{"formula": "OH-terminated amorphous HfO₂ (6.7 OH nm⁻²)", "case": "reaction O-H* + GaMe3 → O-GaMe2* + CH4 (GaMe3 = trimethylgallium) at a full inhibitor layer of aniline (bound by aniline + OH* → C6H6N* + H2O; 4.2 per nm²), surface cell area 1.19 nm², p = 10 Pa", "xc": "transition-state theory on ωB97M-V//r²SCAN+rVV10", "remark": "not checked against measurements; one patch of a glass that a learned potential made; with estimated vibrations", "log10 of the net rate per site in s⁻¹, ignoring competing reactions (150 °C)": -12.5, "log10 of the net rate per site in s⁻¹, ignoring competing reactions (250 °C)": -10.9, "log10 of the net rate per site in s⁻¹, ignoring competing reactions (350 °C)": -9.7}
{"formula": "clean molybdenum (110) surface", "case": "reaction [C6H13S]* + MoO2Cl2 → Cl* + [C6H13S]MoO2Cl* at a full inhibitor layer of hexanethiol (bound by HexSH → C6H13S* + ½ H2; 5.9 per nm²), less one molecule per cell,, 1.54 nm² of surface per supercell", "xc": "rev-vdW-DF2//r²SCAN+rVV10", "remark": "not checked against measurements; the reference layer relaxed to a lower form; the top may be a constrained point on the way into the layer", "transition-state energy (relative to the separated reactants) [eV]": 0.43}
{"formula": "amorphous MoO₃ with 4.1 × 10¹⁴ OH/cm² (model of Mo native oxide)", "case": "reaction O-H* + Ru(EtCp)2 → O-Ru(EtCp)* + EtCpH (Ru(EtCp)2 = bis(ethylcyclopentadienyl)ruthenium) at a full inhibitor layer of ethanol (bound by EtOH + OH* → C2H5O* + H2O; 3.4 per nm²), less one molecule per cell,, surface cell area 1.46 nm², p = 10 Pa", "xc": "transition-state theory on rev-vdW-DF2//r²SCAN+rVV10", "remark": "not checked against measurements; a structure isn't fully relaxed; from a constrained structure, not a true saddle; one patch of a glass that a learned potential made; the adsorbed precursor is ionized, so this holds only at about one per cell; with estimated vibrations", "log10 of the net rate per site in s⁻¹, ignoring competing reactions (150 °C)": -10.9, "log10 of the net rate per site in s⁻¹, ignoring competing reactions (250 °C)": -9.1, "log10 of the net rate per site in s⁻¹, ignoring competing reactions (350 °C)": -7.8}
{"formula": "OH-terminated amorphous SiO₂ (4.1 OH nm⁻²)", "case": "reaction Co(CO)3(NO) → Co(CO)2(NO)* + CO, surface cell area 1.45 nm², p = 10 Pa", "xc": "transition-state theory on optB88-vdW//r²SCAN+rVV10", "remark": "r2SCAN+rVV10 missed its lab check on sticking probabilities; one patch of a glass that a learned potential made; the slab has a lower form", "log10 of the net rate per site in s⁻¹, ignoring competing reactions (150 °C)": -6.6, "log10 of the net rate per site in s⁻¹, ignoring competing reactions (250 °C)": -5.2, "log10 of the net rate per site in s⁻¹, ignoring competing reactions (350 °C)": -4.3, "log10 of the net rate per site in s⁻¹, ignoring competing reactions (450 °C)": -3.5}
{"formula": "bare Ru(0001)", "case": "reaction [C11H26NSi]* + Hf(NMe2)4 → NMe2* + [C11H26NSi]Hf(NMe2)3* (Hf(NMe2)4 = tetrakis(dimethylamido)hafnium) at a full inhibitor layer of (dimethylamino)dimethyl(octyl)silane (bound by SiMe2(nOct)(NMe2) → SiC12H28N* + ½ H2; 1.9 per nm²), less one molecule per cell,, 1.57 nm² cell, gas at 10 Pa", "xc": "transition-state theory on rev-vdW-DF2//r²SCAN+rVV10", "remark": "not checked against measurements; from a constrained structure, not a true saddle; the final products' energy is unknown; the reference layer relaxed to a lower form; with estimated vibrations", "log10 of the net rate per site in s⁻¹, ignoring competing reactions (150 °C)": -26.0, "log10 of the net rate per site in s⁻¹, ignoring competing reactions (250 °C)": -22.3, "log10 of the net rate per site in s⁻¹, ignoring competing reactions (350 °C)": -19.8}
{"formula": "bare C54-TiSi2(001)", "case": "reaction Hf(MeCp)2Me(OMe) → C14H19HfO* + H* (by C-H scission; Hf(MeCp)2Me(OMe) = methoxo(methyl)bis(methylcyclopentadienyl)hafnium), 1.57 nm² cell", "xc": "RPBE//r²SCAN+rVV10", "remark": "not checked against measurements; the slab has a lower form", "reaction energy (from the separated reactants to the adsorbed products) [eV]": 0.89}
{"formula": "bare TiN(100) slab", "case": "reaction Ru(chd)(CO)3 → Ru(chd)(CO)2* + CO* (Ru(chd)(CO)3 = tricarbonyl(1,3-cyclohexadiene)ruthenium) at a full inhibitor layer of 3-hexyne (bound by hexyne → C6H9* + ½ H2; 2.8 per nm²), surface cell area 1.78 nm², p = 10 Pa", "xc": "transition-state theory on r²SCAN+rVV10", "remark": "not checked against measurements; from a constrained structure, not a true saddle; the product can fall back, so it assumes a further step that takes 1 s; with estimated vibrations", "log10 of the net rate per site in s⁻¹, ignoring competing reactions (150 °C)": -21.7, "log10 of the net rate per site in s⁻¹, ignoring competing reactions (250 °C)": -20.5, "log10 of the net rate per site in s⁻¹, ignoring competing reactions (350 °C)": -19.7}
{"formula": "bare W(110)", "case": "AlCl3 adsorbed on a full inhibitor layer of butanethiol (bound by BuSH → C4H9S* + ½ H2; 6.1 per nm²), 1.48 nm² cell", "xc": "transition-state theory on r²SCAN+rVV10", "remark": "not checked against measurements; with estimated vibrations", "Arrhenius activation energy of molecular desorption (250 °C) [eV]": 0.32, "log10 of the prefactor of molecular desorption in s⁻¹ (250 °C)": 16.1, "log10 of the rate constant of molecular desorption in s⁻¹ (150 °C)": 12.3, "log10 of the rate constant of molecular desorption in s⁻¹ (250 °C)": 13.0}
{"formula": "bare NiSi(010) slab cut from the Pnma cell with b as its shortest edge", "case": "(cyclopentadienyl)tris(dimethylamido)hafnium adsorbed, surface cell area 1.13 nm², p = 10 Pa", "xc": "transition-state theory on r²SCAN+rVV10", "remark": "not checked against measurements; the slab has a lower form", "log10 of the equilibrium fractional coverage by the intact molecule, ignoring reactions (250 °C)": 0.0}
{"formula": "Al₂O₃ (amorphous, 7.2 surface F per nm²)", "case": "reaction Hf(NEtMe)4 → Hf(NEtMe)3* + NEtMe* (Hf(NEtMe)4 = tetrakis(ethylmethylamido)hafnium), surface cell area 2.22 nm², p = 10 Pa", "xc": "transition-state theory on r²SCAN+rVV10", "remark": "this method missed its lab check on sticking probabilities; includes a rearrangement of the surface; one patch of a glass that a learned potential made; the slab has a lower form", "Arrhenius activation energy of the reaction from the adsorbed state (250 °C) [eV]": 0.88, "log10 of the prefactor of the reaction from the adsorbed state in s⁻¹ (250 °C)": 12.7, "log10 of the rate constant of the reaction from the adsorbed state in s⁻¹ (250 °C)": 4.2}
{"formula": "clean copper (111) surface", "case": "reaction [C3H2N2]H* + HfCl4 → [C3H2N2]HfCl3* + HCl at a full inhibitor layer of imidazole (bound by imidazole → C3H3N2* + ½ H2; 6.1 per nm²), 1.48 nm² of surface per supercell", "xc": "r²SCAN+rVV10", "remark": "not checked against measurements", "transition-state energy (relative to the separated reactants) [eV]": 1.82, "activation barrier (from the adsorbed state) [eV]": 2.28, "reaction energy (from the separated reactants to the separated products) [eV]": 1.73}
{"formula": "β-Si₃N₄(0001) with 6.0 OH/nm² and 6.0 NH/nm²", "case": "reaction O-H* + Ru(C6H6)(chd) → O-Ru(chd)(C6H6·H)* (Ru(C6H6)(chd) = (benzene)(1,3-cyclohexadiene)ruthenium), surface cell area 1.50 nm², p = 10 Pa", "xc": "transition-state theory on ωB97M-V//r²SCAN+rVV10", "remark": "r2SCAN+rVV10 missed its lab check on sticking probabilities; a lower path may exist; the product can fall back, so it assumes a further step that takes 1 s; the slab has a lower form; with estimated vibrations", "log10 of the net rate per site in s⁻¹, ignoring competing reactions (150 °C)": -19.9, "log10 of the net rate per site in s⁻¹, ignoring competing reactions (250 °C)": -19.0, "log10 of the net rate per site in s⁻¹, ignoring competing reactions (350 °C)": -18.4, "log10 of the net rate per site in s⁻¹, ignoring competing reactions (450 °C)": -17.9}